orthorhombic ZrRu₃N₄ [Cmmm], at 6 GPa by r²SCAN → d_max from Ru to its first coordination shell 2.176 Å, volume strain ε_V -1.858 %
monoclinic Ag₂Te₂Se [C2/m], -3% biaxial strain in the (001) plane by r²SCAN → d_max from Te to its first coordination shell 2.882 Å, lattice strain Δd/d_0 of the (001) planes 3.443 %
tetragonal ScMn₂Ga₄ [I4/mmm] by GGA-PBEsol → B_0 118 GPa
orthorhombic Ti₂TaNbO₈ [Pnc2], at 12 GPa by GGA-PBEsol → net magnetic moment μ 0.10 μB per atom